Calculated properties

TlBa2O3Br in P4/nmm
functional: r2SCAN shifted to the HSE06 gap
calculated excess of the optical onset over the energy gap: 1.22 eV
lowest photon energy with direct absorption coefficient α_dir ≥ 10 μm⁻¹: 2.81 eV
direct absorption coefficient at 589 nm: 0.00 per μm
ideal solar conversion efficiency of a 0.5 micron thick PV cell without phonon-assisted absorption: 6.2 %

KBiGeTe3 in P3m1, No. 156
functional: r2SCAN shifted to the HSE06 gap + spin-orbit coupling
calculated excess of the optical onset over the energy gap: 0.33 eV
lowest photon energy with direct absorption coefficient α_dir ≥ 10 μm⁻¹: 1.15 eV
direct absorption coefficient at 589 nm: 54 per μm
ideal solar conversion efficiency of a 0.5 micron thick PV cell without phonon-assisted absorption: 14.8 %